Simulation summary

adsorbed CHOH on chd-precovered (1.2 nm⁻²) Ru(10-15), 1.69 nm² cell, chd: 1,3-cyclohexadiene; rev-vdW-DF2; net Bader charge of the adsorbate -0.32 e; Δφ on adsorption 0.09 eV; highest unscaled harmonic adsorbate frequency ω_max 3270 1/cm